First-principles data

r²SCAN gives the vacancy–Ga complex (V_In–Ga_In) in c-In2O3 (at In sites with 6 O neighbors (average 2.19 Å) and 6 O neighbors (average 2.19 Å), spin moment 3 μB in the +2 charge state and 2 μB in the +1 charge state) (remark: the same atoms are lower as another defect; such values missed their lab check) an effective phonon energy (charge +2, along the +2/+1 configuration coordinate) of 22 meV, a relaxation energy (charge +1, from the geometry of charge +2) of 0.24 eV, a Huang Rhys factor (charge +1, from the geometry of charge +2) of 4.1, an effective phonon energy (charge +1, along the +2/+1 configuration coordinate) of 23 meV and an emission width at 0 K (electron capture at charge +2) of 0.30 eV.
r²SCAN gives Se on O's site in monoclinic ZrO2 (P21/c) (on the O site with 4 Zr neighbours at a mean 2.21 Å, net spin 1 μB at charge +5 and 0 μB at charge +4) (remark: it has rearranged away from the named sites; one charge is never the lowest (negative U); an unsure charge correction; one charge would lose its carrier to a band; such values missed their lab check) an effective phonon energy (charge +5, along the +5/+4 configuration coordinate) of 30 meV, a relaxation energy (charge +4, from the geometry of charge +5) of 0.77 eV, a Huang Rhys factor (charge +4, from the geometry of charge +5) of 18, an effective phonon energy (charge +4, along the +5/+4 configuration coordinate) of 34 meV and an emission width at 0 K (electron capture at charge +5) of 0.49 eV.